{"formula": "Ni2GeSi", "sg": "No. 25", "case": "(110) facet, t_film = 6.9 Å", "xc": "MACE-MPA-0 (machine-learned potential)", "surface energy [J/m²]": 0.8}
{"formula": "InBi", "case": "thin film exposing the (100) face, thickness t ≈ 12 Å", "xc": "WC", "work function [eV]": 3.9}